[r2SCAN meta-GGA] rosenhahnite (Ca3H2O10Si3): calculated energy gap = 5.53 eV
[r²SCAN+rVV10] (100) Ca3Ga2P4 surface (C2/c): surface energy per unit area = 0.83 J/m²
[r2SCAN meta-GGA] (0001) AlCo2Fe2 surface (R-3m): workfunction = 4.14 eV
[r²SCAN+U] Co6O24P7 (P21/m) (remark: the magnetic order is undecided): maximum on-site magnetic moment = 2.77 μB, μ_0M_s = 0.00 T, abs((N_↑ − N_↓)/(N_↑ + N_↓)) at E_F = 0.00 %, energy gain of the FM state over the most stable alternative spin configuration = -1 meV per magnetic atom
[Boltzmann equation in PET-MAD, on a structure that the potential relaxed and DFT didn't] BaO5Sn2 (Pbam), temperature: 300: directionally averaged lattice contribution to the thermal conductivity at 300 K (MLFF + BTE) = 7.79 W/m·K, largest principal value of the lattice thermal conductivity tensor at 300 K (machine learning interatomic potential, phonon BTE) = 8.86 W/m·K, κ_L along the lowest-κ direction at 300 K (MLIP, BTE) = 6.55 W/m·K, ratio of κ_L along the most conductive direction to that along the least conductive at 300 K (Boltzmann transport, ML interatomic potential) = 1.35, κ_L,avg (300 K, isotopically pure, BTE, MLIP) = 7.88 W/m·K, avg. phonon linewidth/frequency (300 K, BTE, ML potential) = 1.28 %
[phonons alone in r²SCAN, at 300 K] NbAl2 (Pnma): electron MFP at 300 K (r²SCAN, incl. SOC correction if any) = 7.7 nm, resistivity due to electron-phonon scattering at 300 K = 26.74 μΩ-cm
[r²SCAN+U+rVV10] Co4O9Ta2 (P-3c1): calculated minimum direct band gap = 2.89 eV
[r2SCAN meta-GGA] Ba2O6SrU (P21/c): shear modulus μ = 41 GPa, modulus of elasticity = 108 GPa